Within r²SCAN+rVV10, a freestanding Hf0.5Zr0.5O2 membrane with (101) faces and 5 cation layers, derived from the tetragonal P42/nmc polymorph (Miller indices referred to a 3.6 × 3.6 × 5.2 Å cell, alternating Hf and Zr planes, under +1.5% biaxial strain, clean surfaces) (remark: not checked against measurements; it may have no barrier to the lower form; only metastable) is found to have a cation layer 1 effective coordination number (layers numbered from the +P face) of 5.6, a cation layer 2 effective coordination number (layers numbered from the +P face) of 6.6, a cation layer 3 effective coordination number (layers numbered from the +P face) of 6.6, a cation layer 4 effective coordination number (layers numbered from the +P face) of 6.6 and a cation layer 5 effective coordination number (layers numbered from the +P face) of 5.5.
Within r²SCAN+rVV10, a freestanding (010)-oriented monoclinic ZrO2 (P21/c) thin film with a thickness of 6 cation layers (each face with 1 O exchanged for NH per 27 Å²) (remark: not checked against measurements) is found to have an effective coordination number (ECoN) of cation layer 1, counted from the surface (average of the two surfaces) of 5.4, an effective coordination number (ECoN) of cation layer 2, counted from the surface (average of the two surfaces) of 6.5 and an effective coordination number (ECoN) of cation layer 3, counted from the surface (average of the two surfaces) of 6.6.
Within r²SCAN+rVV10, an unsupported (110) nanosheet comprising 12 cationic layers of orthorhombic Pca21-HfO2 (polar c axis, bare surfaces) (remark: not checked against measurements) is found to have an effective coordination number (ECoN) of cation layer 1, counted from the surface (average of the two surfaces) of 5.3, an effective coordination number (ECoN) of cation layer 2, counted from the surface (average of the two surfaces) of 6.7, an effective coordination number (ECoN) of cation layer 3, counted from the surface (average of the two surfaces) of 6.9, an effective coordination number (ECoN) of cation layer 4, counted from the surface (average of the two surfaces) of 6.8, an effective coordination number (ECoN) of cation layer 5, counted from the surface (average of the two surfaces) of 6.8 and an effective coordination number (ECoN) of cation layer 6, counted from the surface (average of the two surfaces) of 6.8.